Computed values

HSE06 predicts that the Ba-Mg-Bi compound BaMg₂Bi₂ (P-3m1) has a theoretical bandgap energy of 1.06 eV.
r2SCAN+rVV10 gives Mn2Ga2Se5 (P-3m1) a density of 5.20 g cm⁻³, an E_hull (compound itself excluded from the hull) of 20 meV per atom and a cohesive energy Ec of 3.73 eV/atom.
r2SCANh gives the strontium manganese hafnium nitride Sr₈MnHf₇N₁₆ (C2/m) a theoretical bandgap energy of 1.20 eV.
r2SCAN+rVV10 predicts that Y₂SiSe (I4₁/amd) has a density of 4.84 g cm⁻³, an E_hull (compound itself excluded from the hull) of 17 meV per atom, a cohesive energy Ec of 5.60 eV/atom and a total DOS at the Fermi energy of 0.14 per eV per atom.